DFT results

| Formula | Case | Theory | Lowest Wiberg bond order from Ce to F | Highest Wiberg bond order from Ce to F | Lowest Wiberg bond order from Ce to water | Highest Wiberg bond order from Ce to water |
|---|---|---|---|---|---|---|
| aqueous-phase [CeF2(H2O)7]2+ | tricapped trigonal prismatic, singlet | ωB97M-V/SMD//B3LYP-D4 with no outer waters | 1 | 1.01 | 0.30 | 0.37 |